monoclinic AgCuO2 (space group C2/m) | r2SCAN+rVV10 | E_f: -0.52 eV/atom
tetragonal ThAsSe (space group P4/nmm) | r2SCAN+rVV10 | solar-weighted absorptance of a planar surface: 53 % | localised surface plasmon Q factor (−ε1/ε2) for 633 nm light: 0.00 | spectral reflectance at 633 nm: 25 % | luminous transmittance in daylight (200 nm film): 2 % | polarization contrast in reflectance at 633 nm: 15 points | ratio of the second-largest to the largest principal plasma energy: 1
triclinic RbHSO4 (space group P1), gap: G0W0 | the Bethe-Salpeter equation (on r2SCAN's bands) | Bethe-Salpeter binding energy Eb of the first singlet exciton: 1.604 eV | energy of the first bright exciton relative to the lowest singlet exciton: 737 meV | first bright exciton's total oscillator strength: 0.16 per nm³ | oscillator strength of the first bright exciton along its strongest polarization direction: 0.5 per nm³ | exciton singlet–triplet splitting: 308.8 meV
triclinic CsW4S8 (space group P-1) | r2SCAN+rVV10 | plasma frequency anisotropy ωp,max/ωp,mid: 6.5
LaCd2Sn (space group P4/mmm) | a learned potential, which relaxed it where DFT didn't | MLIP-optimized volume: 25.67 Å³ per atom | ΔEf (MLIP-only relaxation): -0.502 eV/atom | MLIP E_hull (MLIP-relaxed structure): 48 meV/atom
cubic Ni2CuBe (space group Fm-3m) | DFT (r2SCAN) | spin polarization P of the electric current (P < 0 for minority spin): 0.0 % | smallest principal plasma frequency: 5.26 eV | maximum plasma frequency over all directions: 5.26 eV | mean resistivity scaling figure of merit ρ0λ: 12.1 10⁻¹⁶ Ω m² | resistivity × electron MFP, best axis: 12.1 10⁻¹⁶ Ω m² | ρλ along the worst axis: 12.1 10⁻¹⁶ Ω m²
hexagonal BaCO3 (space group P63mc) | DFT-PBE | calculated Eg^dir: 4.48 eV
AlI3 (space group P21/c) | r2SCAN+rVV10 | E_f: -0.74 eV/atom [experimental value: formation enthalpy -75.2 kcal/mol (298 K)]
tetragonal CrB (space group I41/amd) | r2SCAN, from the optical spectrum | intraband plasma frequency: 3.42 eV
ScAlN2 (space group Pmc21) | DFT (r2SCAN) | volumetric mass density: 3.42 g/cm³ | signed distance to the hull of all other phases (positive above): 196 meV/atom | atomization energy per atom: 6.01 eV/atom
Ga(NH3)F3 (space group Aem2) | hybrid DFT (HSE06) | calculated Eg^dir: 7.77 eV
orthorhombic NaZr2N3 (space group Immm) | DFT (r2SCAN) | calculated energy band gap: 1.26 eV